DFT results

Compound & Symmetry & System & Method & Remark & Result \\
\hline
BaScTi2O6 & No. 123 & - & r²SCAN & - & D(E) averaged from about 0.2 eV below to about 0.2 eV above EF 0.360 states/eV per atom; spin polarization P close to the Fermi level 37.83 %; largest atomic spin magnetic moment 0.250 Bohr magnetons \\
Ir3Rh3Pt2Al8 & No. 42 & Fmm2 ordering, 43% unlike pairs & PET-MAD-S 1.6 (machine-learned potential) & doubtful: it relaxed to a cell whose proportions differ from the given one's by over 8% & energy measured from that of the Fmm2 ordering with an unlike-pair fraction of 57% 0.428 meV/atom \\
HfSnS2Se2 & No. 8 & - & r²SCAN+rVV10 & - & lowest Γ-point phonon frequency excluding acoustic modes (imaginary reported as negative) 50.93 1/cm \\
La3PdGa5 & P-62m & - & PET-OMat-S (machine-learned potential) & - & formation energy per atom -0.68 eV/atom \\